## gaseous aluminium trifluoride (AlF3), Al atom (bonded to 3 F), single molecule in vacuum
HSE06 ΔSCF on r2SCAN+rVV10 geometries results
remark: its lab check passed, but lacked some of these elements; its calibration, in a metal, may not carry over
Al 2p3/2 CEBE (vs. vacuum, calibrated to one measured line): 83.61 eV

## RuO4 on bare tetragonal rutile TiO2(110), molecular adsorption, coverage 0.87 nm⁻²
r2SCAN+rVV10 results
net Bader charge of the adsorbate: -0.04 e
vacuum-level change caused by the adsorbate: -0.52 eV

## zinc-blende gallium phosphide (F-43m), Zr at the Ga position
HSE results
remark: this method missed its lab check
highest stable charge state: 1 e
lower limit of the stable charge states: -1 e

## bare ruthenium(0001), reaction [C4H9O3P]H* + HfCp(NMe2)3 → [C4H9O3P]Hf(C5H5)(NMe2)2* + HNMe2 (HfCp(NMe2)3 = (cyclopentadienyl)tris(dimethylamido)hafnium) at a full inhibitor layer of butylphosphonic acid (bound by BuPO3H2 → PC4H10O3* + ½ H2; 5.7 per nm²), less one molecule per cell,, 1.57 nm² supercell, gas pressure 10 Pa
transition-state theory on rev-vdW-DF2//r2SCAN+rVV10 results
remark: not checked against measurements; a spectator ligand has slipped on or left its metal; an unconfirmed saddle; the reference layer relaxed to a lower form; the separated products may be too high; with estimated vibrations
log10 of the net turnover frequency in s⁻¹ at 150 °C, neglecting competing reactions: -28.5
log10 of the net turnover frequency in s⁻¹ at 250 °C, neglecting competing reactions: -24.4
log10 of the net turnover frequency in s⁻¹ at 350 °C, neglecting competing reactions: -21.6

## Al3Li intermetallic (Pm-3m), Li-site vacancy
RPBE + dilute-defect thermodynamics results
remark: the same calculation in r2SCAN missed its lab check on diffusion in compounds
effective defect formation energy E_f,eff from the local Arrhenius slope of concentration at 300 °C, stoichiometric compound: 0.56 eV
apparent defect formation energy at 300 °C, 0.2 at.% excess Al: 0.52 eV
apparent defect formation energy at 300 °C, 0.2 at.% excess Li: 0.61 eV

## titanium carbide (Fm-3m), interstitial B, minimum-energy position, 4 C and 4 Ti around B, α-B (rhombohedral) as the reservoir
r²SCAN results
remark: not checked against measurements
dissolution energy neglecting zero-point vibrations: 1.96 eV

## ZrO2 (P42/nmc), C on Zr's site
DD-RSH-CAM results
r_min(C–O), charge state q = +4: 1.25 angstrom
off-center displacement of C (charge state +4): 1.37 angstrom
r_min(C–O), charge state q = +2: 1.25 angstrom
off-center displacement of C (charge state +2): 1.31 angstrom
r_min(C–O), charge state q = 0: 1.27 angstrom
off-center displacement of C (charge state 0): 0.79 angstrom

## OH- and NH-terminated β-Si3N4(0001) (6.0 OH/nm², 6.0 NH/nm²), reaction Ru(tmm)(CO)3 → Ru(tmm)(CO)2* + CO (Ru(tmm)(CO)3 = tricarbonyl(trimethylenemethane)ruthenium) at a full inhibitor layer of (dimethylamino)trimethylsilane (bound by SiMe3(NMe2) + H* → SiC3H9* + C2H7N; 2.0 per nm²), 1.50 nm² supercell, gas pressure 10 Pa
transition-state theory on optB88-vdW//r2SCAN+rVV10 results
remark: not checked against measurements; a higher saddle may lie on the way; an unconfirmed saddle; the slab has a lower form; with estimated vibrations
log10 of the net turnover frequency in s⁻¹ at 150 °C, neglecting competing reactions: -29.3
log10 of the net turnover frequency in s⁻¹ at 250 °C, neglecting competing reactions: -23.7
log10 of the net turnover frequency in s⁻¹ at 350 °C, neglecting competing reactions: -19.9